Simulation summary

DFT (PBEsol) run on triclinic Sn7Ge5Si4 (No. 1) finished: a = 4.250 Å, b-axis lattice constant = 7.302 Å, lattice constant c = 14.06 Å